Computed values

Zr2Fe [I4/mcm] / rev-vdW-DF2 / DOS near E_F (about ±0.2 eV) 0.988 states/eV per atom
MnFePt2 [Pmmm] / GGA-PBE / DOS near E_F (about ±0.4 eV) 0.640 states/eV per atom / largest single-site spin moment (m_max) 3.575 μ_B
4H-SiC, (0001) plane strained biaxially by +1.5% / GW (G₀W₀@PBE) / calculated minimum direct energy gap 4.266 eV; vs measured: unstrained SiC (3C, F-43m): smallest direct gap 6.0 eV (298 K)
ZrSiC2 [P3m1, No. 156] / PET-OMat-S (machine-learned potential) / volume per atom 13.5 Å^3/atom
C [Fd-3m, No. 227], under biaxial strain of +1% in the (111) plane, other dimensions fixed / GGA-PBE / lowest optical-branch frequency at the BZ center (negative for an imaginary mode) 1262 1/cm
PbSiCSn [R3m, No. 160] / vdW-DF-C09 (remark: doubtful: it includes the strain energy of another functional's geometry) / formation enthalpy 0.19 eV/atom
YPtZn [I4mm, No. 107], shear strain of +2.25% between the [001] and [100] directions / DFT-LDA / DOS near E_F (about ±0.2 eV) 0.454 states/eV per atom / average Fermi velocity 5.229 10⁵ m/s
Pb2Si2CGe3 [Pm, No. 6], same cell size and shape as Sn2Si2CGe3 / r2SCAN+rVV10 / DOS near E_F (about ±0.2 eV) 0.074 states/eV per atom
La2ScAlO6 [P21/c, No. 14] / GGA-PBEsol / lowest optical-branch frequency at the BZ center (negative for an imaginary mode) 77.26 1/cm
MnFePd [I4mm, No. 107], same cell size and shape as MnFeNi / GGA-PBEsol / magnetization M 0.00 μB/atom
SnSiO4 [Cmmm], +1.5% biaxial strain in the (010) plane, other dimensions held / MACE-MPA-0 (machine-learned potential) / energy relative to the unstrained structure 9.596 meV atom⁻¹ / mean in-plane stress (negative in compression) 9.644 GPa
Mg3Ga2N4 [C2/c] / GGA-PBE / average Ga-site bond length (4 nearest neighbors) 1.993 Å